DFT results

With rev-vdW-DF2, we obtain for the band of the symmetric C-H stretch of CH2 bonded to C and Ru (2 modes per cell) at the reacting site after the step Ru(dmbd)(CO)3 → Ru(dmbd)(CO)2* + CO* (dmbd = 2,3-dimethylbutadiene) on adsorbate-free W(110) (1.1 nm² cell) (remark: the product may have lower forms) a mean length of the stretching bonds of 1.093 Å.
With r²SCAN+rVV10, we obtain for the band of the antisymmetric C-H stretch of CH3 bonded to O (6 modes per cell) at the reacting site after the step O-H* + Si(nPr)(OMe)3 → O-Si(OMe)3* + C3H8 on amorphous SiO2 with 4.1 OH/nm² (1.5 nm² cell) (remark: one small patch, and a learned potential made the glass; the product may have lower forms) a mean length of the stretching bonds of 1.092 Å and a Cartesian force constant between the bond's two atoms (along the bond) of 30.2 eV/Å².
Calculations on the band of the Ge-Si stretch of SiH bonded to two Cl and Ge (one mode per cell) at the reacting site after the step SiHCl3(g) → SiHCl2* + Cl* (at two bonded surface atoms (bare Ge and bare Ge)) on Si(110) with adsorbed H covering the rest of the surface (1.3 nm² cell) with rev-vdW-DF2 (remark: the product may have lower forms) yield a mean length of the stretching bonds of 2.420 Å.
With r²SCAN+rVV10, we obtain for the band of the Ga-O stretch of O bonded to Ga, In and Zn (mixed with the Zn-O stretch of O bonded to two Ga and two Zn; one mode per cell) at the reacting site after the step O-H* + ZnEt2 → O-ZnEt* + C2H6 on amorphous InGaZnO4 with 6.9 OH/nm² (1.2 nm² cell) (remark: one small patch, and a learned potential made the glass; the product may have lower forms) a mean length of the stretching bonds of 1.901 Å.
Calculations on the band of the symmetric N-H stretch of NH2 bonded to Si (one mode per cell) at the reacting site after the step N-H* + Hf(NMe2)4 → N-Hf(NMe2)3* + HNMe2 on β-Si3N4(0001) surface terminated with 6.0 NH2 and 6.0 NH per nm² (1.5 nm² cell) with PBEsol (remark: the product may have lower forms) yield a mean length of the stretching bonds of 1.024 Å.
With PBEsol, we obtain for the band of the Si-O stretch of O bonded to three Ru and Si (mixed with the symmetric Ru-O stretch of O bonded to three Ru and Si; one mode per cell) at the reacting site after the step SiMe3(NMe2) → SiMe3* + NMe2* on Ru(0001), with a quarter layer of O in hcp hollows (2×2) (1.0 nm² cell) (remark: the product may have lower forms) a mean length of the stretching bonds of 1.698 Å.
Calculations on the band of the O-H stretch of OH bonded to Hf (3 modes per cell) at the reacting site before the step O-H* + O-Hf(OH)3* → (O)2Hf(OH)2* + H2O (earlier: HfCl4 binds at O-H and loses Cl as HCl, then H2O replaces the grafted group's Cl with OH, releasing HCl (three times)) on OH-terminated α-Al2O3(0001) with 15.3 bridging OH nm⁻² (1.4 nm² cell) with PBEsol yield a mean length of the stretching bonds of 0.969 Å.
With PBEsol, we obtain for the band of the antisymmetric Hf-O stretch of O bonded to three Hf and Mo (mixed with the Mo-O stretch of OH bonded to Hf and Mo; the 3rd highest in wavenumber of 3 such; one mode per cell) at the reacting site after the step O-MoF5* + H2O → O-MoF4(OH)* + HF (earlier: MoF6 binds at O-H and loses F as HF) on HfO2(-111) (monoclinic, hydroxylated, terminal OH 2.3/nm², bridging OH 2.3/nm²) (1.3 nm² cell) (remark: other bonds also changed, which the equation doesn't show; the product may have lower forms) a mean length of the stretching bonds of 2.269 Å.
With r²SCAN+rVV10, we obtain for the band of the symmetric Ru-C stretch of CH bonded to two C and Ru (one mode per cell) at the reacting site after the step RuCp2 → Ru(C5H5)* + C5H5* on Ir(111)-(2×2)-O (fcc hollow, 1/4 ML) (1.0 nm² cell) (remark: the product may have lower forms) a mean length of the stretching bonds of 2.194 Å and a Cartesian force constant between the bond's two atoms (along the bond) of 5.2 eV/Å².